First-principles data

r²SCAN on HSE06 geometries gives an interstitial Mo atom in 4H-SiC (4H polytype, charge +1, spin 1/2, about C3v symmetry, nucleus: C with 4 Si at 1.88 Å, 5.08 Å from the atom with the most spin, mean of 3 alike) a Voronoi spin population of the atom of 0.006 electrons.
PBEsol on HSE06 geometries predicts that Ta replacing Hf next to Sn replacing Hf in m-HfO$_{2}$ (charge 0, spin 1/2, about C1 symmetry, nucleus: Ta with 7 O at 1.92 to 2.21 Å, part of the defect, 3.45 Å from the atom with the most spin) (remark: this charge is never the stable one) has a Voronoi spin population of the atom of 0.101 electrons.